## Na₂TeI₆ (R3̄)
HSE06+D3 results
c44: 2.98 GPa
VRH Poisson's ratio: 0.251

## HfTi₃C₂As₂ (P3m1)
PET-MAD-S 1.6 (machine-learned potential) results
c44: 157.9 GPa
VRH Poisson's ratio: 0.187
longitudinal wave speed c_L in a polycrystal: 6.633 km s⁻¹
S-wave velocity of the polycrystalline material: 4.116 km s⁻¹
Debye temperature (elastic): 561.9 K

## Ga₂GeS (I4̄2d)
MACE-MPA-0+D3(BJ) (machine-learned potential) results
c44: 29.03 GPa
VRH Poisson's ratio: 0.337
longitudinal wave speed c_L in a polycrystal: 4.571 km s⁻¹
S-wave velocity of the polycrystalline material: 2.265 km s⁻¹
Debye temperature (elastic): 270.1 K

## ordered ZnSe₀.₅Te₀.₅ (I4̄2d)
PET-OMat-S (machine-learned potential) results
c44: 32.84 GPa
VRH Poisson's ratio: 0.289
longitudinal wave speed c_L in a polycrystal: 3.874 km s⁻¹
S-wave velocity of the polycrystalline material: 2.112 km s⁻¹
Debye temperature (elastic): 235.3 K

## WFe₂Ni (I4̄m2)
SevenNet-l3i5 (machine-learned potential) results
c44: 152.6 GPa
VRH Poisson's ratio: 0.366
longitudinal wave speed c_L in a polycrystal: 5.710 km s⁻¹
S-wave velocity of the polycrystalline material: 2.622 km s⁻¹
Debye temperature (elastic): 383.1 K

## ScTi₄Rh₅ (P4/mmm)
PET-MAD-S 1.6 (machine-learned potential) results
c44: 50.31 GPa
VRH Poisson's ratio: 0.377
longitudinal wave speed c_L in a polycrystal: 5.072 km s⁻¹
S-wave velocity of the polycrystalline material: 2.257 km s⁻¹
Debye temperature (elastic): 306.0 K

## Sc₃AuGa₂ (P4/mmm)
PET-OMat-S (machine-learned potential) results
c44: 61.01 GPa
VRH Poisson's ratio: 0.333
longitudinal wave speed c_L in a polycrystal: 4.287 km s⁻¹
S-wave velocity of the polycrystalline material: 2.144 km s⁻¹
Debye temperature (elastic): 267.1 K

## Cd₄FeOSe₄ (I4̄)
SevenNet-l3i5 (machine-learned potential) results
c44: 18.38 GPa
VRH Poisson's ratio: 0.386
longitudinal wave speed c_L in a polycrystal: 3.556 km s⁻¹
S-wave velocity of the polycrystalline material: 1.535 km s⁻¹
Debye temperature (elastic): 175.8 K

## Y5Ir4In (P4/mmm)
PET-OMAD-S (machine-learned potential) results
c44: 55.35 GPa
VRH Poisson's ratio: 0.345
longitudinal wave speed c_L in a polycrystal: 3.707 km s⁻¹
S-wave velocity of the polycrystalline material: 1.805 km s⁻¹
Debye temperature (elastic): 219.9 K

## CoPdSi₄ (R3̄m)
MACE-MPA-0 (machine-learned potential) results
c44: 58.65 GPa
VRH Poisson's ratio: 0.371
longitudinal wave speed c_L in a polycrystal: 6.654 km s⁻¹
S-wave velocity of the polycrystalline material: 3.009 km s⁻¹
Debye temperature (elastic): 414.3 K

## Y₇CoI₁₂ (R3̄)
MACE-MPA-0 (machine-learned potential) results
c44: 9.11 GPa
VRH Poisson's ratio: 0.210

## Na2TlNbO4 (I-42m)
MACE-MPA-0 (machine-learned potential) results
remark: doubtful: it relaxed to a cell whose proportions differ from the given one's by over 8%
c44: 6.65 GPa
VRH Poisson's ratio: 0.394
longitudinal wave speed c_L in a polycrystal: 2.714 km s⁻¹
S-wave velocity of the polycrystalline material: 1.135 km s⁻¹
Debye temperature (elastic): 145.9 K

## KGaPH (P3m1)
MACE-MPA-0 (machine-learned potential) results
c44: 18.72 GPa
VRH Poisson's ratio: 0.281

## Fe₃Al₂Ge (P6₃/mmc)
SevenNet-0 (machine-learned potential) results
c44: 46.23 GPa
VRH Poisson's ratio: 0.357
longitudinal wave speed c_L in a polycrystal: 6.301 km s⁻¹
S-wave velocity of the polycrystalline material: 2.973 km s⁻¹
Debye temperature (elastic): 423.9 K

## LaScNiP₂ (P6₃mc)
MACE-MPA-0 (machine-learned potential) results
c44: 66.64 GPa
VRH Poisson's ratio: 0.264
longitudinal wave speed c_L in a polycrystal: 5.900 km s⁻¹
S-wave velocity of the polycrystalline material: 3.339 km s⁻¹
Debye temperature (elastic): 414.5 K

## AlGa₃S₄F₄ (P3m1)
PET-MAD-S 1.6+D3(BJ) (machine-learned potential) results
c44: 14.41 GPa
maximum phonon frequency at Γ (simulation cell): 819.5 cm⁻¹
mixing enthalpy with respect to P3m1 GaSF and P3m1 AlSF: -0.781 meV atom⁻¹
VRH Poisson's ratio: 0.261

## Mg₂MnI₆ (P3̄1m)
rVV10 results
c44: 6.37 GPa
max. atomic spin moment m_s: 4.514 Bohr magnetons
VRH Poisson's ratio: 0.282

## YScAsTe (R3m)
SevenNet-0 (machine-learned potential) results
c44: 28.65 GPa
VRH Poisson's ratio: 0.306
longitudinal wave speed c_L in a polycrystal: 4.266 km s⁻¹
S-wave velocity of the polycrystalline material: 2.257 km s⁻¹
Debye temperature (elastic): 255.9 K

## AgAl₆ (I4/mmm)
EAM (force field) results
c44: 31.49 GPa
VRH Poisson's ratio: 0.355
longitudinal wave speed c_L in a polycrystal: 5.621 km s⁻¹
S-wave velocity of the polycrystalline material: 2.663 km s⁻¹
Debye temperature (elastic): 349.5 K

## Pt₃Al₂ (P6₃/mmc)
PET-OMat-S (machine-learned potential) results
c44: 40.42 GPa
VRH Poisson's ratio: 0.305
longitudinal wave speed c_L in a polycrystal: 4.406 km s⁻¹
S-wave velocity of the polycrystalline material: 2.332 km s⁻¹
Debye temperature (elastic): 302.2 K

## TeAsCl (P3m1)
PET-MAD-S 1.6+D3(BJ) (machine-learned potential) results
c44: 15.89 GPa
VRH Poisson's ratio: 0.237

## NbRu2Fe (P4/mmm)
SevenNet-l3i5 (machine-learned potential) results
c44: 88.77 GPa
VRH Poisson's ratio: 0.406
longitudinal wave speed c_L in a polycrystal: 5.923 km s⁻¹
S-wave velocity of the polycrystalline material: 2.358 km s⁻¹
Debye temperature (elastic): 325.9 K

## Ba3P2O2Se6 (P-3m1)
GGA-PBEsol results
c44: 15.58 GPa
VRH Poisson's ratio: 0.335
longitudinal wave speed c_L in a polycrystal: 3.185 km s⁻¹
S-wave velocity of the polycrystalline material: 1.587 km s⁻¹
Debye temperature (elastic): 177.3 K

## Na₄BaAs₂ (R3̄m)
PET-OMAD-S+D3(BJ) (machine-learned potential) results
c44: 17.47 GPa
VRH Poisson's ratio: 0.228
longitudinal wave speed c_L in a polycrystal: 3.982 km s⁻¹
S-wave velocity of the polycrystalline material: 2.363 km s⁻¹
Debye temperature (elastic): 267.0 K